charge-compensated Ga-doped tetragonal ZrO2 (P42/nmc) with Ga on 6.25% of cation sites and vacancies on 1.56% of O sites, in-plane lattice fixed to the polar phase's (111) plane at +2% biaxial strain, most stable orientation of this phase, one Zr30Ga2O63 special quasirandom structure by HSE06 on r²SCAN+rVV10 geometries (remark: not checked against measurements; the tetragonal cell is distorted, and is tetragonal only on average) -> computed band gap (counting any defect levels) 5.5 eV
wurtzite AlN doped with 8.33% Gd on the cation sites, σ = 0, single SQS configuration, Al44Gd4N48 by r²SCAN+rVV10 (remark: the same calculation in HSE06 missed its lab check; 4f levels left out) -> computed band gap (counting any defect levels) 4.1 eV
MgO in the rock-salt structure with Ca occupying 8 of the 16 Mg sites in the cell, single quasirandom supercell with P1 symmetry at zero stress by DD-PBE0 on r²SCAN+rVV10 geometries (remark: not checked against measurements) -> computed band gap 6.7 eV
rutile (100) TiO2/SiO2 SL, 5 + 1 cation planes per period, cell relaxed to zero stress, P2/m by PBEsol (remark: not checked against measurements) -> computed band gap 1.6 eV
wurtzite GaN with Zn on 4.17% of the cation sites and Hf on 4.17% of the cation sites, stress-free, one quasi-random Ga44Zn2Hf2N48 cell by HSE06 on r²SCAN+rVV10 geometries (remark: this method missed its lab check) -> computed band gap (counting any defect levels) 3.1 eV
Ti-substituted ZrO2 with the tetragonal P42/nmc structure and an Ti cation fraction of 12.5%, in-plane lattice fixed to the polar phase's (001) plane at +2% biaxial strain, most stable orientation of this phase, one Zr28Ti4O64 special quasirandom structure by HSE06 on r²SCAN+rVV10 geometries (remark: not checked against measurements; the tetragonal cell is distorted, and is tetragonal only on average) -> computed band gap (counting any defect levels) 5.1 eV
(110)-stacked superlattice of MgO and BeO, both in the sodium chloride structure, P21 phase, 1/1 stacking of cation planes, no applied stress by DD-PBE0 on r²SCAN+rVV10 geometries (remark: not checked against measurements; the rock-salt cell is probably only metastable) -> computed band gap 8.2 eV
layered hexagonal (held flat) AlN, clamped to the wurtzite phase's (0001) plane at -1% biaxial strain by HSE06 on r²SCAN+rVV10 geometries (remark: this method missed its lab check) -> computed band gap 5.1 eV